DFT results

Within rMS-RPBEl, Y3GaSe2 (space group C2/m) is found to have a theoretical band gap of 0.00 eV.

Within LDA (VWN), Sc5N4 (space group R-3m) is found to have a theoretical band gap of 0.00 eV.

VGe (space group P213) (on the lattice of TaGe) was studied in HSE06, where its theoretical band gap equals 0.00 eV.

Within PBEsol0, ordered YIn0.5Ga0.5N2 (space group Amm2) is found to have a theoretical band gap of 2.18 eV.